First-principles data

formula; space group; case; method; defect formation energy [eV]
In4Ga2Te3Se3; P3m1, trigonal; neutral V_Se (site 1 of 3), supercell size: 36 atoms, reference: pure elements; rVV10; 2.28
B2 YbIn; -; neutral He_i, supercell size: 32 atoms, reference: pure elements; MACE-MPA-0 (machine-learned potential); 0.27